EAM (force field) predicts that Ni7PdCu2Ag2 (P1) has a transverse speed of sound in a polycrystal of 1.911 km/s and an elastic Debye temperature of 274.8 K. MACE-MPA-0 (machine-learned potential) gives Y2Co2IrRh (C2/m) (remark: not the ground state) a transverse speed of sound in a polycrystal of 2.143 km/s and an elastic Debye temperature of 279.1 K. PBEsol gives Rh5Co (P-3m1) a transverse speed of sound in a polycrystal of 3.660 km/s and an elastic Debye temperature of 513.8 K. r2SCAN predicts that Ti4NbW3Cu4 (I4mm) has a transverse speed of sound in a polycrystal of 2.585 km/s and an elastic Debye temperature of 351.8 K. r2SCAN predicts that Sc3RuGa2Al2Zn (Amm2) has a transverse speed of sound in a polycrystal of 3.269 km/s and an elastic Debye temperature of 417.3 K. EAM (force field) gives Ti6CoNi2Pd3 (Cmmm) (remark: doubtful: it relaxed to a cell whose proportions differ from the given one's by over 8%) a transverse speed of sound in a polycrystal of 2.097 km/s and an elastic Debye temperature of 283.4 K. PET-OMAD-S (machine-learned potential) gives Mg2Cd4Se2S3Te (Cm) a transverse speed of sound in a polycrystal of 1.812 km/s and an elastic Debye temperature of 203.5 K. PBEsol gives Cd2AlIn3O8 (R-3m) a transverse speed of sound in a polycrystal of 2.795 km/s and an elastic Debye temperature of 397.8 K. LDA gives La4Pt4MgIn (P4/m) a transverse speed of sound in a polycrystal of 1.754 km/s and an elastic Debye temperature of 205.4 K. PBEsol gives PdPt2Al (P4/mmm) a transverse speed of sound in a polycrystal of 2.423 km/s and an elastic Debye temperature of 332.4 K. r2SCAN predicts that Hf3ZrSi8 (Cm) has a transverse speed of sound in a polycrystal of 3.708 km/s and an elastic Debye temperature of 480.4 K. r2SCAN gives Al4PAsSb2 (Amm2) a transverse speed of sound in a polycrystal of 3.235 km/s and an elastic Debye temperature of 364.1 K. MACE-MPA-0 (machine-learned potential) gives Y4HfZrAs5P (Cm) a transverse speed of sound in a polycrystal of 3.082 km/s and an elastic Debye temperature of 359.7 K. PET-OMat-S (machine-learned potential) predicts that Eu2Zn3In (Cm) has a transverse speed of sound in a polycrystal of 1.673 km/s and an elastic Debye temperature of 192.4 K. MACE-MPA-0 (machine-learned potential) gives Ni5Cu3Au (Imm2) a transverse speed of sound in a polycrystal of 2.548 km/s and an elastic Debye temperature of 370.4 K. MACE-MPA-0 (machine-learned potential) gives MgCd3Ta2Pd18 (I4mm) a transverse speed of sound in a polycrystal of 2.262 km/s and an elastic Debye temperature of 298.7 K. MACE-MPA-0 (machine-learned potential) gives Mg2ZnBN3 (I4/mmm) a transverse speed of sound in a polycrystal of 3.708 km/s and an elastic Debye temperature of 557.5 K. Stillinger-Weber (force field) predicts that ZnHg3Se4 (Cm) has a transverse speed of sound in a polycrystal of 1.661 km/s and an elastic Debye temperature of 185.6 K. MACE-MPA-0 (machine-learned potential) gives B12SbP (R3m) a transverse speed of sound in a polycrystal of 5.610 km/s and an elastic Debye temperature of 867.4 K. SevenNet-l3i5 (machine-learned potential) predicts that Co3IrPt4Si4 (I-42m) has a transverse speed of sound in a polycrystal of 1.820 km/s and an elastic Debye temperature of 258.6 K. EAM (force field) gives FeCo4Pd5PtCu (Pm) a transverse speed of sound in a polycrystal of 2.273 km/s and an elastic Debye temperature of 322.7 K. SevenNet-l3i5 (machine-learned potential) predicts that NbMo2C3 (P-62c) has a transverse speed of sound in a polycrystal of 4.324 km/s and an elastic Debye temperature of 648.2 K. r2SCAN gives In3Al2GaAs3Sb3 (P31m) a transverse speed of sound in a polycrystal of 2.438 km/s and an elastic Debye temperature of 263.4 K. SevenNet-0 (machine-learned potential) predicts that Cu3AgIn4Te8 (Cm) has a transverse speed of sound in a polycrystal of 1.309 km/s and an elastic Debye temperature of 138.4 K. r2SCAN gives CaTi2In3Ga (Fmm2) a transverse speed of sound in a polycrystal of 2.712 km/s and an elastic Debye temperature of 324.9 K. MACE-MPA-0 (machine-learned potential) predicts that In2GaBNP3 (P1) has a transverse speed of sound in a polycrystal of 2.312 km/s and an elastic Debye temperature of 294.9 K. MACE-MPA-0 (machine-learned potential) predicts that Ca9TeSe2C9 (P-62m) has a transverse speed of sound in a polycrystal of 3.204 km/s and an elastic Debye temperature of 395.3 K. EAM (force field) gives CoNiCu2 (C2/m) a transverse speed of sound in a polycrystal of 2.674 km/s and an elastic Debye temperature of 394.0 K. PBEsol gives TiNi3Al4 (I4/mmm) a transverse speed of sound in a polycrystal of 3.830 km/s and an elastic Debye temperature of 541.2 K. PET-OMat-S (machine-learned potential) gives Ta2Mo2WCrN6 (Cm) a transverse speed of sound in a polycrystal of 4.139 km/s and an elastic Debye temperature of 633.2 K. PBEsol gives CsRbSr2Sb2 (P4mm) a transverse speed of sound in a polycrystal of 1.334 km/s and an elastic Debye temperature of 124.7 K. PET-OMat-S (machine-learned potential) gives Fe13InGa2 (Amm2) a transverse speed of sound in a polycrystal of 2.490 km/s and an elastic Debye temperature of 358.1 K.